DFT results

C2 Ge3 Sn5 (#160) | PET-OMAD-S (machine-learned potential) | elastic constant C44 23.42 GPa | Poisson's ratio (Hill average) 0.314 | Vickers hardness (empirical estimate) 4.323 GPa | longitudinal speed of sound in a polycrystal 4.185 km/s | transverse speed of sound in a polycrystal 2.178 km/s | elastic Debye temperature 255.2 K
Ba2 Na2 O2 S4 U1 (#2), +3.6% [001] uniaxial strain | DD-r2SCANH | calculated smallest direct gap 3.344 eV
HfTaNbWSi2 (Amm2) | PET-MAD-S 1.6 (machine-learned potential) | formation energy -0.53 eV per atom
W2ReSSe5 (Cm) | LAK | density of states within about 0.2 eV of the Fermi level 0.426 states/eV per atom
Pd3 Rh5 W1 (#44) | SevenNet-l3i5 (machine-learned potential) | formation energy -0.07 eV per atom
Zr4Co5Ag3Sn4 (P-43m) | MS2 | density of states within about 0.4 eV of the Fermi level 0.480 states/eV per atom | spin polarisation near the Fermi level -31.51 % | largest spin moment on one atom 1.549 μB
B1 Br1 Cl1 I1 (#11), +0.5% equibiaxial strain in (010) | PBE0 | calculated band gap 5.24 eV
Rh2 Sc1 Te2 Y1 (#115) | r2SCAN | calculated smallest direct gap 0.688 eV
C1 Cr3 Hf1 N3 (#123) | PET-OMat-S (machine-learned potential) | lowest optical phonon at the zone centre (negative if imaginary) -189.5 cm⁻¹
U2Fe3Al (P63/mmc) | PBEsol (remark: doubtful; without LO-TO splitting) | highest zone-center phonon frequency 420 cm⁻¹
Cd1 Ge1 Mg2 O4 (#25) | HSE06 | calculated smallest direct gap 1.967 eV | median energy of the optical transitions 5.861 eV
NbAg3Zn2 (P4/mmm) | r2SCAN | formation energy 0.07 eV per atom
calcium-ferrite-type CaGa2O4 (#62) | PBEsol (remark: doubtful) | hole mass (harmonic mean over directions) 3.091 m_e
Cd1 O2 Sr1 (#123) | r2SCAN | volume 15.2 Å³ per atom
Al1 Ga4 In1 N6 (#65), +0.8% [001] uniaxial strain | HSE06 | volume 9.8 Å³ per atom
lead monoxide (#129) | LDA | hole mass (harmonic mean over directions) 1.663 m_e